Simulation summary

* AlSb [F-43m], N_Sb: HSE06 hybrid DFT ZPL position for hole capture by a center of charge -1 1.32 eV
* solid Ti(C12H20N)(C7H7) (C12H20N has SMILES CC(C)(C)c1ccc(C(C)(C)C)[n-]1, C7H7 has SMILES C1=CC=C[CH-]C=C1), molecular crystal, space group P21/c, 4 formula units per primitive cell, hypothetical packing copied from the Zr analogue: r2SCAN+rVV10//rev-vdW-DF2 (remark: the same calculation in rev-vdW-DF2 missed its lab check on differences between like compounds) vibrationless sublimation energy Δ_subE at 0 K 123.9 kJ/mol, enthalpy of sublimation at 298 K, estimated as the static sublimation energy minus 2RT 119.0 kJ/mol
* vacancy-compensated Ca-doped Pca2₁ HfO2, Ca on 3.12% of cation sites and vacancies on 1.56% of O sites, epitaxial constraint: polar phase (111), biaxial strain -3%, orientation of lowest energy for this phase, 1 SQS, Hf31CaO63: DFT (PBEsol) (remark: not checked against measurements) shortest pseudocubic lattice parameter 4.986 Å, intermediate axis length of the pseudocubic unit cell 5.008 Å, longest pseudocubic axis 5.166 Å
* electron-attachment-induced fragmentation of vapor-phase GeF3Br into GeF3⁻ and neutral Br: CCSD(T)//ωB97X-D3(BJ) (remark: not checked against measurements) thermochemical threshold Eth(0 K) -0.31 eV
* β-N4Si3, C_i, M_tot = 1 μ_B at q = +1, M_tot = 2 μ_B at q = 0, metastable state at q = +1: r2SCAN meta-GGA (remark: a lower electronic state was found; such values missed their lab check) reorganization energy in charge state 0, from the optimized geometry of charge state +1 2.68 eV
* In-Ga-Zn oxide (amorphous, 1:2:1 metal atomic ratio), O atom (bonded to 1 Ga and 2 Zn; 3.78 Å from the defect) at interstitial H (charge -1; as a hydroxyl; nearest metals Zn at 2.5 Å, Zn at 2.5 Å, Zn at 2.5 Å, Ga at 3.2 Å and Ga at 3.2 Å): HSE06 on r2SCAN geometries (remark: such values missed their lab check; a learned potential made the glass; metals trap two of the electrons, and in HSE06 such forms are almost never as stable as charge +1; includes a lasting rearrangement of the glass) ¹⁷O quadrupolar coupling constant C_Q 3.04 MHz
* Al(C4H10O)Cl3 crystal (C4H10O: SMILES CCOCC), 4 formula units per primitive cell of the P21/c molecular crystal: rev-vdW-DF2 mass density 1.449 g/cm^3, lattice parameter along the unique axis 11.112 Å, lowest optic mode frequency at the Brillouin-zone centre 28 1/cm
* gas-phase dissociative ionization e⁻ + SbHMe2 → SbHMe⁺ + CH3 + 2 e⁻: CCSD(T)//ωB97X-D3(BJ) (remark: not checked against measurements) thermochemical threshold Eth(0 K) 10.41 eV
* Ti at the Σ7 (321)[-111] symmetric tilt grain boundary in fcc Rh, substituting on the most open Rh site, one solute atom per 0.81 nm²: r2SCAN meta-GGA (remark: this method missed its lab check) dopant or impurity segregation energy, bulk Rh substitutional site as zero (negative if trapped) -0.01 eV
* SiI4 adsorbed on Si0.5Ge0.5(100)-(2×1), with one H on each dimer atom, coverage 0.82 per nm², intact: ωB97M-V//r2SCAN+rVV10 (remark: not checked against measurements; one random arrangement of the alloy) ΔE_ads (negative means binding) -0.63 eV
* gas-phase reaction InCl3 + N2H4 → In(NH2NH)Cl2 + HCl: collision-limit rate theory on ωB97M-V//ωB97X-D3(BJ) (remark: this method missed its lab check on rates; no saddle was found, and the real rate may be far lower; the pair may be trapped as a complex) log10 of an upper limit on the reaction probability per collision at 100 °C in the high-pressure limit -12.8, log10 of an upper limit on the reaction probability per collision at 200 °C in the high-pressure limit -10.1, log10 of an upper limit on the reaction probability per collision at 300 °C in the high-pressure limit -8.3, log10 of an upper limit on the reaction probability per collision at 400 °C in the high-pressure limit -7.1
* reaction 2 RuSi(s) + SiH4(g) → Ru2Si3(s) + 2 H2(g): r2SCAN+rVV10//rev-vdW-DF2 (remark: not checked against measurements) ΔEel for the reaction -0.67 eV, ΔrG at 200 °C, pi = 1 bar for every gas -1.16 eV, ΔrG at 300 °C, pi = 1 bar for every gas -1.25 eV, ΔrG at 400 °C, pi = 1 bar for every gas -1.34 eV
* atomic F adsorbed on Mo/N-terminated β-Mo2N(001): detailed balance with unit sticking on RPBE//rev-vdW-DF2 (remark: the same calculation in rev-vdW-DF2 missed its lab check on binding energies) log10 of the desorption rate constant in s⁻¹ at 200 °C -37.1, log10 of the desorption rate constant in s⁻¹ at 300 °C -28.1, log10 of the desorption rate constant in s⁻¹ at 400 °C -21.8
* gas-phase reaction Hf(MeCp)2Me(OMe) + NH3 → Hf(MeCp)2Me(NH2) + MeOH: transition-state theory on r2SCAN-D4//ωB97M-V (remark: not checked against measurements; the barrier from the reactants' complex may be much higher) log10 of the pseudo-first-order rate constant in s⁻¹ at 100 Pa of co-reactant and 200 °C -7.5, log10 of the pseudo-first-order rate constant in s⁻¹ at 100 Pa of co-reactant and 300 °C -6.0, log10 of the pseudo-first-order rate constant in s⁻¹ at 100 Pa of co-reactant and 400 °C -4.9
* gas-phase oxidative addition Rh(acac)(CO) + N2H4 → Rh(acac)(NH2)2(CO), acac: acetylacetonate: r2SCAN-D4//ωB97X-D3(BJ) (remark: the same calculation in ωB97M-V missed its lab check on transition metals' reaction enthalpies) molar reaction enthalpy ΔrH at T = 298 K -151.2 kJ/mol
* HfO4Zr [Pc], Al_Hf, polar orthorhombic phase, alternating Hf/Zr (001) layers, charge state -1: r2SCAN meta-GGA (remark: such values missed their lab check) initial-state O 1s core-level binding-energy shift relative to the perfect crystal, averaged over 2 atoms 1.9 Å from the defect center -0.34 eV, initial-state O 1s core-level binding energy shift relative to pristine bulk for an atom 2.0 Å from the defect center (3rd highest value among 3 inequivalent site types at that distance) -0.47 eV, initial-state O 1s core-level binding energy shift relative to the pristine crystal for an atom 2.0 Å from the defect center (2nd highest value among 3 inequivalent site types at that distance) -0.39 eV, O 1s binding energy shift from the defect-free crystal in the initial-state approximation, for one atom 2.0 Å from the defect centre (highest value of 3 site types at this distance) -0.31 eV, initial-state O 1s core-level binding energy shift relative to the pristine crystal for an atom 2.1 Å from the defect center -0.29 eV, initial-state O 1s core-level binding energy shift relative to the pristine crystal for an atom 2.8 Å from the defect center -0.69 eV